| Formula | Symmetry | Case | Functional | Remark | Result |
|---|---|---|---|---|---|
| CH4* on Al/Co-terminated CoAl(110) precovered with 4.4 AlCl/nm² | - | supercell area of 0.91 nm² | r2SCAN+rVV10//rev-vdW-DF2 | the same calculation in rev-vdW-DF2 missed its lab check on clean surfaces; the program warned about an electronic state; the slab's lower magnetic state isn't used | surface binding energy of the adsorbate, E_b (negative if bound) -0.24 eV; E_ads − E_ads(clean surface), positive if weaker -0.11 eV |
| (2×1) Ge(100) with one hydrogen atom chemisorbed on each atom of the surface dimers | - | etch step (*Ge)2GeI2 + HI(g) → (*Ge)GeI3 + *GeH (HI breaking the Ge-Ge back bond; once the site has reacted with 1 HI), cell area 1.28 nm² | transition-state theory on HSE06-D3(BJ)//r2SCAN+rVV10 with a ωB97M-V cluster correction | r2SCAN+rVV10 missed its lab check on barriers; a lower path may exist | log₁₀ of the barrier-crossing rate (s⁻¹ per free site) from the gas phase at 25 °C and 1 Torr -16.5; log₁₀ of the barrier-crossing rate (s⁻¹ per free site) from the gas phase at 250 °C and 1 Torr -8.1; log₁₀ of the barrier-crossing rate (s⁻¹ per free site) from the gas phase at 600 °C and 1 Torr -3.6; base-10 logarithm of the first-order rate constant in s⁻¹ for reaction of the adsorbed reactant at 25 °C -11.8; base-10 logarithm of the first-order rate constant in s⁻¹ for reaction of the adsorbed reactant at 250 °C -1.5; base-10 logarithm of the first-order rate constant in s⁻¹ for reaction of the adsorbed reactant at 600 °C 4.0 |
| amorphous In-Ga mixed oxide with a molar In-to-Ga ratio of 1:2 | - | In atom (bonded to 6 O; 2.71 Å from the defect) at interstitial H (charge -1; as a hydroxyl; nearest metals Ga at 2.5 Å, In at 2.7 Å, Ga at 2.8 Å, Ga at 3.0 Å and In at 3.1 Å) | HSE06 on r2SCAN geometries | such values missed their lab check, which had only other elements; a learned potential made the glass; metals trap two of the electrons, and in HSE06 such forms are almost never as stable as charge +1 | QCC C_Q for In-115 -118 MHz |
| an extra Sn atom in organosilicate glass (SiCOH) with one methyl group to each Si | - | charge 0, mean over cells' lowest sites | r2SCAN | the glass is a bond-switching model | Bader charge on the Sn atom 0.95 e; net magnetic moment (spin) 0.0 Bohr magnetons |
| amorphous multicomponent oxide with In, Ga and Zn cations in a mole ratio of 2:1:2 | - | O atom (bonded to 2 In and 1 Ga; 3.11 Å from the defect) at an O vacancy holding one H (charge +1; as H on metal; the missing O was bonded to 1 In, 1 Ga and 1 Zn; nearest metals Ga at 1.7 Å, In at 2.3 Å, Zn at 2.4 Å, In at 3.3 Å and Zn at 3.3 Å) | LAK on r2SCAN geometries | such values missed their lab check; a learned potential made the glass | ¹⁷O quadrupolar coupling constant C_Q 4.57 MHz |
| hafnium zirconate | No. 7 | F–Sr complex (F(O)–Sr(Hf)), polar orthorhombic phase, Hf and Zr in alternate (001) planes, charge 0, spin 1/2, on the O site with 2 Hf and 1 Zr at a mean 2.11 Å, about C1 symmetry, nucleus: Hf with 7 O at 2.01 to 2.25 Å, 2.19 Å from the atom with the most spin | HSE06 | this charge is never the stable one; the defect's images may have set the spin's place; the isotropic part lacks core polarization | isotropic hyperfine coupling constant of ¹⁷⁷Hf -24.2 MHz; axial part (A∥ − A_iso)/2 of the ¹⁷⁷Hf hyperfine tensor -0.77 MHz |
| amorphous In-Zn mixed oxide with a molar In-to-Zn ratio of 5:1 | - | O atom (neighbours In at 2.17 Å (which has 5 O), In at 2.20 Å (5 O), In at 2.29 Å (5 O), In at 2.45 Å (5 O); 2.4 Å from the defect) at an O vacancy (charge +2; the missing O was bonded to 3 In; nearest metals In at 2.5 Å, In at 2.6 Å, In at 2.6 Å, In at 3.4 Å and In at 3.4 Å) | HSE06 on r2SCAN geometries | such values missed their lab check; a learned potential made the glass | ¹⁷O quadrupolar coupling constant C_Q 2.76 MHz; asymmetry η_Q of the quadrupole coupling tensor 0.59 |
| CuAu-I ordered InGaAs2 | P-4m2 | Be on Ga's site next to Te on As's site, In and Ga in alternate (001) planes (the real alloy is mostly random), charge 0, Cs symmetry, local vibrational mode: the 3rd highest of 3 | HSE06 at r2SCAN's lattice | - | harmonic mode frequency ω (64-site supercell, Brillouin zone sampled at one point) 375 cm-1 |
| gallium(III) arsenide | - | Ga–Zn complex (Ga(As)–Zn(Ga)), most stable configuration of each charge state | HSE06 | the spin is unsure | (+/0) defect level above the top of the valence band 0.10 eV; pressure derivative of the (+1/0) level position above the valence-band maximum -14 meV/GPa; rate of change with pressure of E_C − E_T for the (+1/0) level 131 meV/GPa |
| Ru(0001), with a full layer of H in fcc hollows | - | recoil ejection of RuH from the surface, outward-normal kick to the whole RuH group incl. shared ligands, 9 Ru-Ru, 2 Ru-H and 2 H-Ru bonds to the surface, Ru 1.04 Å below the highest atom, 1.01 nm² cell, 0 K, single trajectory at 8.631 eV recoil, departing fragment = kicked atoms plus ligands still attached, minus any that broke away | r2SCAN molecular dynamics | - | restoring force on the departing fragment at 140.86 fs 1.41 eV/Å; restoring force on the departing fragment at 187.72 fs 0.68 eV/Å |
| the gas-phase dissociative ionization e⁻ + GeH3(OSiMe3) → GeH2(OSiMe3) + H⁺ + 2 e⁻ | - | - | CCSD(T)//ωB97X-D3(BJ) | not checked against measurements | thermodynamic energy threshold E_thr at 0 K 17.17 eV |
| thermal ALD of RuSi on Ru/Si-terminated CsCl-type RuSi(110) from Ru(C6H6)(chd), then Si2H6 | - | doses: 10 Pa for 2 s then 100 Pa for 10 s, with 5 s purges, chd: 1,3-cyclohexadiene | a mean-field microkinetic model on rev-vdW-DF2 (worse than guessing on published processes) | this model missed its lab check; growth from the precursor alone may be false; the model has no sink for the precursor's carbon, so any that stays limits growth; no growth of RuSi, with solid C favoured; that may be false, as this functional puts deposition too far uphill | net Ru growth per cycle at 300 °C 0.00 atoms/nm²; net Si growth per cycle at 300 °C 0.00 atoms/nm² |
| amorphous Si42C10O64 cell representing H-free SiOC with 9 at.% C | - | reaction Si-O + CH3OH → Si-OCH3 + H-O of one molecule with one Si-O bond, for one representative 1.63 Å Si–O bond, attacked Si coordinated by 4 O, leaving O by 2 Si, Si–O–Si angle 134° | PBE0-D3(BJ) on r2SCAN+rVV10 geometries | the same calculation in r2SCAN+rVV10 missed its lab check on reaction energies; the glass is a bond-switching model | product-state energy with the free molecule plus empty glass as the zero of energy (negative = more stable) 0.84 eV |
| BPSG (Si28B6P4O75 model, Si:B:P = 14:3:2) | - | reaction B-O + HBr → B-Br + H-O of one molecule with one B-O bond, for cleavage of one typical 1.35 Å bond between the B under attack (bound to 3 O) and the departing O (bound to 1 B and 1 Si, bond angle 142°) | PBE0-D3(BJ) on r2SCAN+rVV10 geometries | the same calculation in r2SCAN+rVV10 missed its lab check on reaction energies; the glass is a bond-switching model | product-state energy with the free molecule plus empty glass as the zero of energy (negative = more stable) 0.80 eV |
| gaseous OsOCl2 | - | name: dichlorooxoosmium | binary-encounter-Bethe (BEB) theory on G0W0 levels//ωB97X-D3(BJ) | not checked against measurements | electron collisional ionisation rate coefficient in a Maxwellian plasma with kT_e = 2 eV 3.7e-16 m³/s; electron collisional ionisation rate coefficient in a Maxwellian plasma with kT_e = 3 eV 2.9e-15 m³/s; electron collisional ionisation rate coefficient in a Maxwellian plasma with kT_e = 5 eV 1.9e-14 m³/s; electron collisional ionisation rate coefficient in a Maxwellian plasma with kT_e = 10 eV 9.7e-14 m³/s |
| W(CH3)6* + H* -> W(CH3)5* + CH4* on W (110) | - | - | RPBE//rev-vdW-DF2 | the path may rise further; a lower path, on which other bonds change too, may exist; only an estimate, as no saddle converged; further bonds break past the saddle | ΔE‡ from the separately adsorbed reactants 0.39 eV |